Relaxed structures from a DFT study of interstitial H at the coincidence interface of Al-terminated θ-CuAl2(001) with Ti(0001)

They can include metastable forms and reference structures, such as a clean host or a free molecule. Learned potentials proposed many of the starting structures, and made any amorphous part.

A slab (Al60Cu30HTi60, net moment 7.1 μB), relaxed in r2SCAN with the first 33 atoms held:
151
Lattice="6.0007 6.0007 0 -12.0015 6.0007 0 0 0 32.61" pbc="T T F"
Ti -7.492 8.605 13.248
Ti 0.922 6.165 13.272
Ti -0.301 1.353 13.446
Ti -3.84 4.972 13.382
Ti 3.599 5.186 13.503
Ti -0.138 8.637 13.491
Ti -2.746 9.723 13.536
Ti -0.957 4.064 13.693
Ti -9.323 6.45 13.74
Ti -4.796 7.582 13.754
Ti 1.766 3.114 14.02
Ti -6.548 5.341 14.112
Ti -2.065 6.854 14.126
Ti -3.009 1.9 14.181
Ti -5.499 10.45 14.173
Cu -2.578 4.207 15.581
Cu 0.561 7.338 15.555
Cu -8.02 9.751 15.587
Al -4.906 3.702 15.719
Cu -11.01 6.674 15.705
Al -6.831 7.6 15.739
Al 1.985 5.353 15.826
Al -0.518 2.738 15.978
Al -9.131 5.097 15.972
Al 4.624 6.164 15.962
Al -4.099 6.186 16.127
Cu -3.94 8.69 16.074
Al -1.425 8.85 16.081
Al -0.828 5.589 16.41
Cu -6.556 5.29 16.787
Al -9.556 8.259 16.788
Al -5.887 10.033 16.922
Al -3.26 1.994 16.977
H -10.854 6.026 5.683
Ti -2.186 5.555 6.534
Ti -7.06 4.239 6.638
Ti 5.423 5.854 6.643
Ti 2.519 6.688 6.636
Ti 1.307 1.734 6.668
Ti 0.627 4.681 6.663
Ti -7.848 7.087 6.716
Ti -3.019 8.31 6.702
Ti -5.906 8.968 6.745
Ti -4.034 3.567 6.783
Ti -1.348 2.499 7.015
Ti -9.764 4.97 6.963
Ti 3.455 3.719 7.123
Ti -4.91 6.175 7.143
Ti -0.158 7.362 7.112
Ti -5.782 3.305 8.911
Ti 1.499 3.338 8.928
Ti -1.054 4.45 8.874
Ti 3.805 5.663 8.884
Ti -6.847 5.802 8.95
Ti -5.648 10.611 8.943
Ti -3.261 2.189 8.988
Ti -9.424 6.823 8.954
Ti -2.103 6.994 8.959
Ti -4.589 8.081 8.997
Ti 1.137 6.011 9.151
Ti -2.473 9.691 9.179
Ti -0.109 1.262 9.252
Ti -3.672 4.859 9.348
Ti -7.256 8.441 9.26
Ti 3.281 3.896 11.04
Ti -0.278 7.485 10.972
Ti -1.513 2.705 11.236
Ti -5.097 6.321 11.222
Ti -9.89 5.05 11.251
Ti -6.727 4.163 11.44
Ti 2.909 6.585 11.375
Ti -4.19 3.034 11.542
Ti 0.67 4.221 11.457
Ti -1.825 5.377 11.461
Ti 5.445 5.448 11.499
Ti -7.743 6.633 11.471
Ti -10.276 7.714 11.483
Ti -5.465 8.987 11.485
Ti -2.932 7.883 11.581
Cu 3.398 4.487 17.821
Cu -5.543 7.425 17.824
Cu 0.266 1.408 17.89
Cu -2.716 4.455 17.905
Cu 0.332 7.376 17.902
Cu -2.448 10.141 17.983
Al -9.605 6.312 18.861
Al -7.692 8.318 18.951
Al -1.661 2.41 19.135
Al -4.707 3.424 19.104
Al 1.291 3.476 19.062
Al -3.661 6.419 19.105
Al 2.392 6.408 19.147
Al -4.552 9.359 19.105
Al -6.598 5.391 19.228
Al -0.645 5.373 19.163
Al -1.684 8.232 19.221
Al -6.547 11.336 19.164
Cu 3.378 4.375 20.234
Cu 0.384 1.389 20.256
Cu -8.647 4.409 20.325
Cu -2.673 4.399 20.297
Cu -5.668 7.442 20.278
Cu 0.377 7.394 20.309
Al -9.617 8.375 21.445
Al -3.599 2.358 21.491
Al -6.6 3.445 21.512
Al -0.606 3.459 21.48
Al 1.302 5.345 21.486
Al -10.675 5.37 21.467
Al -4.714 5.376 21.483
Al -1.692 6.447 21.504
Al 4.312 6.445 21.463
Al -7.715 6.472 21.502
Al -3.604 8.347 21.523
Al -6.612 9.448 21.462
Cu 0.347 1.404 22.658
Cu -8.652 4.405 22.709
Cu -2.663 4.415 22.687
Cu 3.351 4.413 22.66
Cu -5.659 7.416 22.694
Cu 0.355 7.404 22.711
Al -1.71 2.351 23.833
Al 1.306 3.451 23.832
Al -7.712 8.369 23.85
Al -6.6 11.353 23.832
Al -4.712 3.466 23.863
Al -6.603 5.37 23.869
Al -0.597 5.351 23.86
Al -9.604 6.466 23.851
Al -3.6 6.474 23.857
Al 2.403 6.452 23.854
Al -1.697 8.359 23.884
Al -4.709 9.467 23.868
Cu 0.348 1.405 25.114
Cu -2.656 4.409 25.133
Cu 3.345 4.41 25.131
Cu -8.656 4.411 25.167
Cu -5.662 7.423 25.155
Cu 0.354 7.406 25.168
Al -3.547 2.316 26.078
Al -6.551 3.514 26.101
Al -0.584 3.47 26.078
Al 1.256 5.298 26.08
Al -4.722 5.353 26.1
Al -7.754 6.513 26.092
Al -1.733 6.477 26.104
Al 4.284 6.479 26.08
Al -9.597 8.347 26.1
Al -3.569 8.315 26.1
Al -6.582 9.51 26.093
Al -4.741 11.337 26.091

A slab (Al60Cu30Ti60, net moment 8.9 μB), relaxed in r2SCAN with the first 33 atoms held:
150
Lattice="6.0007 6.0007 0 -12.0015 6.0007 0 0 0 32.61" pbc="T T F"
Ti -7.492 8.605 13.248
Ti 0.922 6.165 13.272
Ti -0.301 1.353 13.446
Ti -3.84 4.972 13.382
Ti 3.599 5.186 13.503
Ti -0.138 8.637 13.491
Ti -2.746 9.723 13.536
Ti -0.957 4.064 13.693
Ti -9.323 6.45 13.74
Ti -4.796 7.582 13.754
Ti 1.766 3.114 14.02
Ti -6.548 5.341 14.112
Ti -2.065 6.854 14.126
Ti -3.009 1.9 14.181
Ti -5.499 10.45 14.173
Cu -2.578 4.207 15.581
Cu 0.561 7.338 15.555
Cu -8.02 9.751 15.587
Al -4.906 3.702 15.719
Cu -11.01 6.674 15.705
Al -6.831 7.6 15.739
Al 1.985 5.353 15.826
Al -0.518 2.738 15.978
Al -9.131 5.097 15.972
Al 4.624 6.164 15.962
Al -4.099 6.186 16.127
Cu -3.94 8.69 16.074
Al -1.425 8.85 16.081
Al -0.828 5.589 16.41
Cu -6.556 5.29 16.787
Al -9.556 8.259 16.788
Al -5.887 10.033 16.922
Al -3.26 1.994 16.977
Ti 1.295 1.814 6.693
Ti -4.163 3.508 6.729
Ti -7.101 4.207 6.659
Ti 0.622 4.688 6.699
Ti -2.291 5.413 6.679
Ti 5.409 5.879 6.7
Ti 2.473 6.689 6.658
Ti -7.845 7.08 6.711
Ti -3.007 8.284 6.72
Ti -5.909 9.004 6.72
Ti -1.351 2.502 7.008
Ti -9.781 4.93 6.989
Ti -4.938 6.136 7.024
Ti 3.437 3.729 7.093
Ti -0.172 7.311 7.079
Ti -5.82 3.265 8.903
Ti 1.517 3.348 8.948
Ti -1.036 4.423 8.908
Ti 3.782 5.663 8.876
Ti -6.847 5.794 8.929
Ti -9.44 6.815 8.938
Ti -4.632 8.031 8.946
Ti -3.26 2.207 8.967
Ti -2.093 6.977 8.962
Ti -5.666 10.594 8.963
Ti 1.122 6.028 9.175
Ti -7.286 8.444 9.248
Ti -2.516 9.68 9.17
Ti -0.123 1.271 9.253
Ti -3.707 4.872 9.279
Ti -0.301 7.473 11.008
Ti 3.282 3.901 11.056
Ti -5.105 6.299 11.236
Ti -1.522 2.691 11.262
Ti -9.897 5.049 11.255
Ti -6.751 4.155 11.423
Ti 2.897 6.59 11.371
Ti -4.204 3.047 11.513
Ti 0.662 4.223 11.461
Ti -1.856 5.364 11.453
Ti 5.443 5.447 11.505
Ti -7.75 6.633 11.46
Ti -10.281 7.714 11.478
Ti -5.476 8.971 11.461
Ti -2.951 7.874 11.571
Cu 3.398 4.488 17.821
Cu -5.543 7.425 17.824
Cu 0.266 1.408 17.89
Cu -2.716 4.455 17.905
Cu 0.332 7.377 17.902
Cu -2.448 10.141 17.983
Al -9.604 6.313 18.861
Al -7.692 8.318 18.951
Al -1.661 2.409 19.135
Al -4.707 3.425 19.105
Al 1.291 3.476 19.062
Al -3.661 6.419 19.105
Al 2.391 6.408 19.147
Al -4.552 9.36 19.105
Al -6.598 5.392 19.228
Al -0.645 5.373 19.163
Al -1.684 8.232 19.221
Al -6.548 11.337 19.164
Cu 3.378 4.375 20.234
Cu 0.384 1.389 20.256
Cu -8.647 4.409 20.325
Cu -2.673 4.399 20.296
Cu -5.668 7.442 20.277
Cu 0.376 7.394 20.309
Al -9.617 8.376 21.445
Al -3.599 2.358 21.491
Al -6.6 3.446 21.512
Al -0.606 3.459 21.48
Al 1.302 5.345 21.485
Al -10.675 5.37 21.467
Al -4.714 5.376 21.483
Al -1.692 6.448 21.504
Al 4.311 6.445 21.463
Al -7.715 6.472 21.502
Al -3.605 8.348 21.523
Al -6.612 9.448 21.462
Cu 0.347 1.404 22.658
Cu -8.653 4.406 22.709
Cu -2.663 4.415 22.687
Cu 3.351 4.413 22.66
Cu -5.66 7.417 22.694
Cu 0.354 7.404 22.711
Al -1.71 2.351 23.833
Al 1.305 3.451 23.832
Al -7.713 8.369 23.85
Al -6.6 11.353 23.832
Al -4.712 3.466 23.863
Al -6.604 5.37 23.868
Al -0.597 5.351 23.86
Al -9.604 6.466 23.851
Al -3.6 6.474 23.856
Al 2.403 6.452 23.854
Al -1.697 8.359 23.884
Al -4.709 9.467 23.868
Cu 0.348 1.405 25.114
Cu -2.655 4.409 25.133
Cu 3.345 4.41 25.132
Cu -8.657 4.411 25.167
Cu -5.662 7.423 25.154
Cu 0.354 7.406 25.168
Al -3.547 2.317 26.078
Al -6.55 3.515 26.1
Al -0.584 3.47 26.078
Al 1.256 5.298 26.08
Al -4.721 5.354 26.1
Al -7.754 6.513 26.092
Al -1.733 6.476 26.104
Al 4.283 6.48 26.08
Al -9.597 8.347 26.1
Al -3.569 8.315 26.1
Al -6.582 9.51 26.093
Al -4.741 11.337 26.091

A slab (Al60Cu30HTi60, net moment 13.8 μB), relaxed in r2SCAN with the first 33 atoms held:
151
Lattice="6.0007 6.0007 0 -12.0015 6.0007 0 0 0 32.61" pbc="T T F"
Ti -7.492 8.605 13.248
Ti 0.922 6.165 13.272
Ti -0.301 1.353 13.446
Ti -3.84 4.972 13.382
Ti 3.599 5.186 13.503
Ti -0.138 8.637 13.491
Ti -2.746 9.723 13.536
Ti -0.957 4.064 13.693
Ti -9.323 6.45 13.74
Ti -4.796 7.582 13.754
Ti 1.766 3.114 14.02
Ti -6.548 5.341 14.112
Ti -2.065 6.854 14.126
Ti -3.009 1.9 14.181
Ti -5.499 10.45 14.173
Cu -2.578 4.207 15.581
Cu 0.561 7.338 15.555
Cu -8.02 9.751 15.587
Al -4.906 3.702 15.719
Cu -11.01 6.674 15.705
Al -6.831 7.6 15.739
Al 1.985 5.353 15.826
Al -0.518 2.738 15.978
Al -9.131 5.097 15.972
Al 4.624 6.164 15.962
Al -4.099 6.186 16.127
Cu -3.94 8.69 16.074
Al -1.425 8.85 16.081
Al -0.828 5.589 16.41
Cu -6.556 5.29 16.787
Al -9.556 8.259 16.788
Al -5.887 10.033 16.922
Al -3.26 1.994 16.977
H -3.518 6.585 5.675
Ti 1.295 1.77 6.705
Ti -4.204 3.485 6.74
Ti -7.115 4.216 6.686
Ti 0.593 4.649 6.707
Ti -2.307 5.41 6.688
Ti 5.42 5.865 6.712
Ti 2.497 6.624 6.672
Ti -7.807 7.063 6.737
Ti -3.011 8.219 6.707
Ti -5.903 8.997 6.735
Ti -9.773 4.902 6.945
Ti -4.932 6.122 6.933
Ti -1.365 2.51 6.965
Ti 3.436 3.702 6.997
Ti -0.172 7.304 7.027
Ti -3.254 2.2 8.948
Ti -5.853 3.231 8.899
Ti 1.544 3.348 8.923
Ti -1.053 4.4 8.913
Ti 3.778 5.62 8.871
Ti -6.825 5.789 8.94
Ti -9.447 6.767 8.923
Ti -4.653 7.984 8.933
Ti -2.082 6.979 8.959
Ti -5.629 10.601 8.956
Ti -0.152 1.294 9.224
Ti 1.103 6.031 9.164
Ti -7.318 8.464 9.23
Ti -2.561 9.69 9.166
Ti -3.74 4.881 9.259
Ti -0.308 7.456 11.028
Ti 3.271 3.889 11.085
Ti -1.535 2.676 11.285
Ti -9.907 5.04 11.301
Ti -5.109 6.287 11.264
Ti -6.774 4.149 11.414
Ti 0.648 4.222 11.444
Ti -1.878 5.352 11.444
Ti -7.758 6.643 11.45
Ti 2.879 6.581 11.354
Ti -5.496 8.966 11.443
Ti 1.7 1.706 11.462
Ti -4.216 3.05 11.498
Ti 5.432 5.457 11.488
Ti -2.962 7.875 11.563
Cu 3.397 4.487 17.821
Cu -5.543 7.426 17.824
Cu 0.265 1.407 17.89
Cu -2.714 4.455 17.904
Cu 0.333 7.375 17.901
Cu -2.45 10.14 17.982
Al -9.605 6.313 18.86
Al -7.692 8.318 18.951
Al -1.662 2.408 19.136
Al -4.708 3.425 19.104
Al 1.291 3.475 19.061
Al -3.662 6.418 19.104
Al 2.39 6.406 19.146
Al -4.553 9.36 19.106
Al -6.6 5.392 19.227
Al -0.644 5.372 19.163
Al -1.685 8.231 19.22
Al -6.548 11.336 19.164
Cu 3.378 4.375 20.234
Cu 0.383 1.389 20.255
Cu -8.648 4.41 20.324
Cu -2.674 4.399 20.296
Cu -5.668 7.442 20.277
Cu 0.377 7.393 20.308
Al -9.617 8.375 21.445
Al -3.599 2.358 21.49
Al -6.601 3.445 21.511
Al -0.607 3.459 21.479
Al 1.302 5.345 21.485
Al -10.675 5.37 21.466
Al -4.715 5.375 21.482
Al -1.693 6.448 21.503
Al 4.311 6.445 21.463
Al -7.715 6.472 21.501
Al -3.605 8.347 21.523
Al -6.612 9.447 21.462
Cu 0.347 1.404 22.657
Cu -8.653 4.405 22.707
Cu -2.664 4.415 22.686
Cu 3.351 4.413 22.66
Cu -5.66 7.416 22.694
Cu 0.354 7.403 22.71
Al -1.71 2.351 23.831
Al 1.305 3.45 23.831
Al -7.713 8.369 23.85
Al -6.601 11.353 23.832
Al -4.712 3.465 23.862
Al -6.604 5.369 23.868
Al -0.597 5.35 23.859
Al -9.604 6.467 23.85
Al -3.601 6.474 23.857
Al 2.403 6.452 23.854
Al -1.698 8.359 23.882
Al -4.709 9.467 23.867
Cu 0.347 1.405 25.113
Cu -2.656 4.41 25.132
Cu 3.344 4.41 25.132
Cu -8.657 4.411 25.165
Cu -5.662 7.422 25.155
Cu 0.354 7.405 25.167
Al -3.548 2.318 26.078
Al -6.552 3.512 26.1
Al -0.586 3.468 26.079
Al 1.254 5.295 26.079
Al -4.723 5.351 26.098
Al -7.756 6.513 26.091
Al -1.733 6.477 26.103
Al 4.282 6.481 26.079
Al -9.599 8.347 26.1
Al -3.569 8.315 26.099
Al -6.582 9.511 26.091
Al -4.74 11.338 26.09

A slab (Al60Cu30HTi60, net moment 15.4 μB), relaxed in r2SCAN with the first 33 atoms held:
151
Lattice="6.0007 6.0007 0 -12.0015 6.0007 0 0 0 32.61" pbc="T T F"
Ti -7.492 8.605 13.248
Ti 0.922 6.165 13.272
Ti -0.301 1.353 13.446
Ti -3.84 4.972 13.382
Ti 3.599 5.186 13.503
Ti -0.138 8.637 13.491
Ti -2.746 9.723 13.536
Ti -0.957 4.064 13.693
Ti -9.323 6.45 13.74
Ti -4.796 7.582 13.754
Ti 1.766 3.114 14.02
Ti -6.548 5.341 14.112
Ti -2.065 6.854 14.126
Ti -3.009 1.9 14.181
Ti -5.499 10.45 14.173
Cu -2.578 4.207 15.581
Cu 0.561 7.338 15.555
Cu -8.02 9.751 15.587
Al -4.906 3.702 15.719
Cu -11.01 6.674 15.705
Al -6.831 7.6 15.739
Al 1.985 5.353 15.826
Al -0.518 2.738 15.978
Al -9.131 5.097 15.972
Al 4.624 6.164 15.962
Al -4.099 6.186 16.127
Cu -3.94 8.69 16.074
Al -1.425 8.85 16.081
Al -0.828 5.589 16.41
Cu -6.556 5.29 16.787
Al -9.556 8.259 16.788
Al -5.887 10.033 16.922
Al -3.26 1.994 16.977
Ti -6.993 4.229 6.586
Ti -3.017 8.175 6.646
Ti 1.296 1.798 6.702
Ti -4.173 3.476 6.72
Ti 0.602 4.66 6.694
Ti -2.285 5.382 6.71
Ti 5.391 5.871 6.703
Ti 2.5 6.619 6.666
Ti -7.807 7.06 6.722
Ti -5.882 8.991 6.72
Ti -1.355 2.511 6.967
Ti 3.45 3.705 7.007
Ti -9.818 4.981 6.981
Ti -4.946 6.122 7.03
Ti -0.165 7.317 7.023
H -2.552 9.762 7.369
Ti -3.249 2.198 8.946
Ti -5.82 3.26 8.899
Ti 1.541 3.364 8.924
Ti -1.035 4.401 8.919
Ti 3.776 5.633 8.879
Ti -6.856 5.785 8.95
Ti -9.438 6.812 8.943
Ti -2.095 6.968 8.957
Ti -4.628 8.028 8.956
Ti -5.653 10.603 8.963
Ti -0.132 1.284 9.221
Ti 1.105 6.039 9.16
Ti -7.294 8.456 9.227
Ti -2.514 9.653 9.241
Ti -3.707 4.86 9.287
Ti -0.312 7.478 11.004
Ti 3.281 3.891 11.073
Ti -5.108 6.3 11.229
Ti -1.525 2.68 11.268
Ti -9.903 5.053 11.278
Ti -6.744 4.159 11.425
Ti 0.658 4.228 11.448
Ti 2.885 6.581 11.361
Ti 1.706 1.715 11.472
Ti -4.205 3.043 11.506
Ti -1.856 5.357 11.456
Ti 5.435 5.458 11.495
Ti -7.753 6.641 11.461
Ti -5.483 8.972 11.455
Ti -2.958 7.861 11.57
Cu 3.398 4.488 17.821
Cu -5.543 7.425 17.824
Cu 0.265 1.408 17.89
Cu -2.716 4.456 17.905
Cu 0.331 7.379 17.901
Cu -2.448 10.142 17.983
Al -9.605 6.313 18.861
Al -7.692 8.319 18.951
Al -1.662 2.409 19.135
Al -4.707 3.425 19.105
Al 1.291 3.476 19.062
Al -3.662 6.418 19.105
Al 2.39 6.408 19.146
Al -4.551 9.359 19.104
Al -6.598 5.391 19.228
Al -0.645 5.374 19.163
Al -1.685 8.232 19.221
Al -6.547 11.336 19.164
Cu 3.378 4.375 20.234
Cu 0.383 1.39 20.256
Cu -8.647 4.41 20.324
Cu -2.673 4.4 20.296
Cu -5.668 7.443 20.277
Cu 0.376 7.394 20.309
Al -9.617 8.376 21.445
Al -3.599 2.358 21.491
Al -6.601 3.446 21.512
Al -0.606 3.46 21.48
Al 1.302 5.346 21.485
Al -10.675 5.371 21.466
Al -4.714 5.376 21.483
Al -1.693 6.448 21.504
Al 4.311 6.445 21.463
Al -7.715 6.473 21.501
Al -3.605 8.348 21.523
Al -6.612 9.448 21.462
Cu 0.347 1.404 22.657
Cu -8.653 4.406 22.708
Cu -2.663 4.415 22.687
Cu 3.351 4.414 22.66
Cu -5.66 7.417 22.694
Cu 0.354 7.404 22.711
Al -1.71 2.352 23.832
Al 1.305 3.451 23.832
Al -7.713 8.369 23.85
Al -6.601 11.353 23.832
Al -4.712 3.466 23.863
Al -6.604 5.37 23.868
Al -0.597 5.351 23.86
Al -9.604 6.467 23.851
Al -3.601 6.475 23.857
Al 2.403 6.453 23.854
Al -1.698 8.36 23.884
Al -4.709 9.467 23.868
Cu 0.347 1.406 25.114
Cu -2.656 4.41 25.133
Cu 3.345 4.41 25.132
Cu -8.657 4.411 25.166
Cu -5.662 7.423 25.155
Cu 0.354 7.406 25.168
Al -3.547 2.317 26.078
Al -6.552 3.514 26.1
Al -0.585 3.47 26.078
Al 1.256 5.298 26.08
Al -4.722 5.353 26.1
Al -7.755 6.513 26.092
Al -1.734 6.477 26.104
Al 4.283 6.48 26.08
Al -9.598 8.347 26.1
Al -3.569 8.316 26.1
Al -6.582 9.511 26.092
Al -4.741 11.338 26.091
